Computed values

compound, symmetry, functional, remark, energy of mixing from Rb2NaInI4 and Rb2NaInCl4 in the P2/m structure [meV/atom]
monoclinic Rb₂NaInICl₃, "Pm, monoclinic", r2SCAN, doubtful: the cell and its end members may not have kept one structure, 5.078